Computed values

compound & case & method & remark & emission linewidth at 300 K for electron capture by the 0 charge state [eV] \\
\hline
scheelite-type YVO$_{4}$ & Si$_\text{V}$ & r²SCAN with HSE06 band edges & further charges may be stable & 0.66 \\